First-principles data

DFT (r2SCAN) run on half-Heusler ScAuSn, (110) surface plane, ScAuSn termination above ScAuSn finished: work function φ = 4.15 eV